First-principles data

When the bond-breaking step HCOOH* → COOH* + hydrogen adatom on molybdenum (110) with a preadsorbed CO density of 7.1 nm⁻² (cell cross-section 1.12 nm^2) is calculated with harmonic transition-state theory on r²SCAN+rVV10//rev-vdW-DF2 (remark: the same calculation in rev-vdW-DF2 missed its lab check on clean surfaces' barriers; the barrier may be too high, as the path starts above the reactants' lowest state; any barrier to entering the layer is left out), the log10 of the reactive sticking probability at 300 °C, assuming no blocking by the layer is 0.0.